[rev-vdW-DF2//r2SCAN+rVV10] amorphous Si₃N₄ functionalized with NH₂ (4.3/nm²) and NH (4.3/nm²), etch step (*N)3Si(NH2) + HF(g) → (*N)2SiF(NH2) + *NH (HF breaking the Si-N back bond, with a neighbouring group of the surface as the proton's relay), Si site with initial Si-N bond lengths of 1.72, 1.75, 1.77 and 1.77 Å, cleavage of the 1.77 Å bond, 1.16 nm² surface cell (remark: not checked against measurements; its edge-sharing tetrahedra may be unusually reactive; one patch of a glass that a learned potential made; one site of one small amorphous model; the surface is metastable, as it has a lower form): product energy relative to the separated reactants = -1.05 eV
[PBEsol on rescaled r2SCAN geometries] cubic cobalt in Fm-3m, interstitial C-C pair, 108-site supercell, C–C distance 2.68 Å, 2 shared host neighbors, each C coordinated by 6 Co (remark: not checked against measurements): binding energy E_b (positive values indicate an attractive interaction) = -0.156 eV
[r2SCAN+rVV10] CoCp2 adsorbed on a free monolayer of WS2, molecular adsorption, coverage 0.72 nm⁻² (remark: not checked against measurements; the gap nearly closes, so it's sensitive to the cell and method): energy of adsorption, negative when adsorption is favorable = -0.57 eV
[r2SCAN+rVV10//rev-vdW-DF2] reaction Si3H8* → SiH3SiH2* + SiH3* on Si-terminated PtSi(011) (axes b < a < c) precovered with 5.1 F per nm², 1.58 nm² surface supercell (remark: the same calculation in rev-vdW-DF2 missed its lab check on clean surfaces' barriers; the barrier may be too high, as the path starts above the reactants' lowest state; the surface itself rearranges; the layer rearranges into a higher form than its reference, and a lower one may exist; the clean surface was searched harder than the layer): change in apparent activation energy relative to the clean surface, both measured from the gas phase = 3.15 eV
[RPBE on rescaled rev-vdW-DF2 geometries] outdiffusion of atomic oxygen at the aluminum/nickel-terminated NiAl(110) surface, 4 O* per cell, areal density 5.7 nm⁻², weakest-binding O emerging from its minimum-energy site ≤ 2.15 Å deep to its minimum-energy surface site, other O* staying adsorbed (remark: not checked against measurements; the saddle leads to a state with another adatom moved; not the effective barrier, as the route passes a lower minimum that would trap the atom): energy of the saddle point relative to the starting site, without zero-point energy = 0.34 eV
[rev-vdW-DF2//r2SCAN+rVV10] amorphous HfO2 with 6.7 F per nm², etch step *HfF4 + HCl(g) → *HfF4-Cl + H (on 1 O), where Cl is shared with Hf (HCl splitting its H-Cl bond), at a site where one Hf atom starts bonded to O at 1.96, O at 2.03, O at 2.03, F at 2.16, F at 2.18, F at 2.25, F at 2.43 Å, 1.19 nm² cell (remark: not checked against measurements; one patch of a glass that a learned potential made; one site of one small amorphous model; the surface is metastable, as it has a lower form): ΔE_ads before reaction (negative if bound) = -0.58 eV
[r2SCAN + Landauer transport] L12 Al₃Sc Σ5 (310)[001] STGB containing Ru substituted for Al, solute coverage 0.95 atoms/nm² (remark: this method missed its lab check on pure metals' clean boundaries; may not be converged): excess specific resistance relative to the clean boundary = 0.040 fΩ m², resistance–area product (RA) = 1.83 fΩ m², average electron reflection coefficient = 51.4 %, area-normalised Landauer conductance, G/A = 0.2813 ×10¹⁵ S/m²
[G0W0@ωB97X-D3(BJ)//ωB97X-D3(BJ)] gaseous Ir(thd)(CO)2, name: dicarbonyl(2,2,6,6-tetramethyl-3,5-heptanedionato)iridium (remark: not checked against measurements): binding energy of the occupied level numbered 37 from the HOMO, degenerate sets counted once = 34.4 eV
[rev-vdW-DF2] the reaction CH2OH* → CH2* + OH* on Mo/Si-terminated tetragonal MoSi2(110): length of the breaking C-O bond in the transition state = 1.95 Å, absolute value of the transition-state imaginary frequency, frozen slab = 370 1/cm, q_Bader(ads) at the TS = -0.82 e, zero-point energy contribution to the forward activation barrier = -0.10 eV
[PBEsol on HSE06 geometries] SiO2 on the polar faces of 4H-SiC (model 4), regular C-C bond with added 2 F (charge -2; 0.2 Å into the amorphous SiO2 from the interface at the Si face (0001) of 4H-SiC; nearest its centre are H at 0.6 Å, C at 1.2 Å and F at 1.4 Å) in a stack (remark: atoms' shifts narrowly missed their lab check; one small model of the interface; the passivant doesn't stay bonded at the defect): initial-state shift in the 1s binding energy of one oxygen atom caused by the defect centered 5.1 Å away = -1.86 eV
[G0W0@ωB97X-D3(BJ)//ωB97X-D3(BJ)] gaseous Hf(SiH3)4, name: tetrakis(silyl)hafnium (remark: not checked against measurements): binding energy of the occupied level numbered 1 from the HOMO, degenerate sets counted once = 9.3 eV, binding energy of the occupied level numbered 2 from the HOMO, degenerate sets counted once = 11.2 eV, binding energy of the occupied level numbered 3 from the HOMO, degenerate sets counted once = 12.5 eV, binding energy of the occupied level numbered 4 from the HOMO, degenerate sets counted once = 17.6 eV
[r2SCAN meta-GGA] orthorhombic disilicon dinitride oxide in Cmc2₁, helium interstitial migration, path: the lowest for long-range travel along one line, charge 0 (remark: not checked against measurements): ΔP_min, lowest principal value of the transition-state elastic dipole tensor less the orientational average of the ground-state one (P > 0 for expansion) = -0.7 eV, intermediate principal value of the saddle-point elastic dipole tensor relative to the orientation-averaged ground state (positive = expansive) = 0.0 eV, largest principal value of the saddle-point elastic dipole tensor relative to the orientationally averaged ground-state dipole tensor (positive for lattice expansion) = 3.2 eV
[DD-PBE0 on HSE06 geometries] alpha-aluminium oxide, Ga_Al–V_Al pair, charge -2, spin 1/2, about C1 symmetry, nucleus: Al with 6 O at 1.90 to 1.94 Å, part of the defect, 3.79 Å from the atom with the most spin (remark: the isotropic part lacks core polarization): a_iso(²⁷Al) = -0.28 MHz, b(²⁷Al) = (A_∥ − A_iso)/2 = 0.35 MHz
[HISS] Mg on Hf's site near the interface of monoclinic HfO2(001) on amorphous SiO2, interface 2, 1.2 Å deep in monoclinic HfO₂, 7 bonds to O (remark: one site in one model; shallow levels aren't counted; a charge that is stable in HSE06 wasn't tried in r2SCAN): q_stable at E_F = E_VBM of monoclinic HfO₂ = 2 e, most stable charge state with the Fermi level at the conduction-band minimum of monoclinic HfO₂ = -2 e
[PBEsol on HSE06 geometries] wurtzite gallium(III) nitride, Ir_Ga, charge -1, spin 3/2, about C3v symmetry, nucleus: Ga with 4 N at 1.95 Å, 5.25 Å from the atom with the most spin: ⁶⁹Ga quadrupole coupling constant = -0.78 MHz, local spin population from Voronoi analysis = 0.004 electrons
[LDA + Kubo-Greenwood on PBEsol geometries] cubic iridium in Fm-3m, random distribution of Ti on the Ir sublattice, defect-to-lattice-site ratio 12.0:100, frozen ions, orientationally averaged (remark: spin-orbit coupling, which is left out, would probably raise it): ρ_0 = 38.0 μΩ-cm, residual resistivity per unit defect concentration = 3.2 μΩ cm per % of sites
[ωB97M-V/SMD//B3LYP-D4] second saddle point along the path for aqueous-phase Si–N cleavage by H₂F₃⁻ in a Si(NHSiH₃)F₂–NHSiH₃ cluster representing silicon nitride, 3 further explicit waters, etchant at 1 mol/L, associative path; at this point: 2 H transfers: Wiberg bond order (WBO) of the silicon–nitrogen bond to the leaving group = 0.80, partial charge on the central Si from IAO population analysis = 1.92 e, partial charge on the leaving nitrogen from intrinsic atomic orbital analysis = -1.18 e
[RPBE//r2SCAN+rVV10] clean bixbyite In₂O₃(111) surface, etch step *OH + *OH → *O + H2O(g) (H2O forming from OH and a neighbouring OH; once the site has reacted with 2 HBr), 1.78 nm² supercell (remark: not checked against measurements; a better way to the gas may need less; the product is barely a minimum): energy required to desorb the volatile reaction product = 0.57 eV
[r2SCAN molecular dynamics] clean W(110) surface after addition of 3.5 O/nm², recoil ejection of WO from the surface, kick along the outward normal to the group WO as a whole with ligands that it shared with its neighbours, which has 10 W-W and 2 O-W bonds to the surface and whose W lies 1.15 Å below the highest atom, 0.85 nm² cell at 0 K (remark: this method missed its lab check on differences between elements' cohesive energies; the threshold for a recoil of one of its atoms alone could be quite different): threshold recoil energy (at which the W leaves as W) = 11.5 eV
[LAK with a full core hole on r2SCAN geometries] amorphous Ga-Zn oxide (Ga:Zn = 5:1), O atom (of a hydroxyl; neighbours Ga at 1.92 Å (which has 5 O), Ga at 1.95 Å (4 O); H at 0.989 Å; 0.99 Å from the defect) at interstitial H (charge +1; as a hydroxyl; nearest metals Ga at 2.4 Å, Ga at 2.4 Å, Ga at 2.4 Å, Ga at 2.5 Å and Ga at 2.9 Å), 1 eV broadening, energy scale calibrated to ZnO's measured peak (remark: not checked against measurements; a learned potential made the glass): peak photoabsorption cross section in the single-peaked O K-edge spectrum = 1.55 Mb
[r2SCAN ΔSCF on r2SCAN+rVV10 geometries] bare (010) β-Ga₂O₃, surface Ga atom (bonded to 4 O; 0.7 Å below the adsorbate-free surface's top heavy atom) beside reacted AsH3 (split into AsH2 (on Ga) and H (on O)), 0.73 nm⁻² coverage (remark: its lab check passed, but had no case like this; the surface is metastable, as it has a lower form; its calibration, in a metal, may not carry over; other products may be lower): E_B(Ga 2p3/2) (adsorbate-free surface E_vac = 0, calibrated to one experimental line) = 1124.05 eV
[r2SCAN meta-GGA] N_O with an additional H near the a-SiO₂/a-InGaZnO₄ interface, model 2, distance from interface 1 into the amorphous InGaZnO₄: 6.4 Å (remark: one site in one model; its depth differs with its charge; not checked against measurements): ΔE_pass relative to H₂ molecules, E_F at mid-gap of a-InGaZnO₄ (negative = exothermic) = -1.68 eV
[r2SCAN meta-GGA] S_N substitutional at a three-Ga-backed N dangling-bond site near a Si₃N₄/polar-face GaN interface, 1.0 Å inside GaN from interface 2, Si₃N₄/GaN on the (000-1) N face (remark: one site in one model; shallow levels aren't counted; the carrier is trapped on other atoms nearby): stable charge state at the VBM of GaN = 1 e, favored charge state under n-type-limit conditions, E_F = E_C of GaN = 0.00 e
[r2SCAN-D4/SMD//B3LYP-D4] aqueous H₂O₂ etching of the Hf-O bond in a Hf(OH)₃-OAl(OH)₂(H₂O) cluster modelling doped or mixed HfO₂ (O-O bond of H₂O₂ not broken), 3 additional explicit water molecules, 1 M etchant, pathway in which the metal first binds the incoming group (remark: this method missed its lab check; includes the metal's uptake of water; the metal may hold too few waters; forms with a further bridge, which can be much lower, were left out): relative Gibbs energy of the post-reaction complex (25 °C, separated reactants as zero) = -90.4 kJ/mol